DFT results

optB88-vdW//rev-vdW-DF2 predicts that the CHCHC adsorbate on Pt(111) (remark: the same calculation in rev-vdW-DF2 missed its lab check) has an E_f (vs. CH4(g), H2(g)) of 3.55 eV.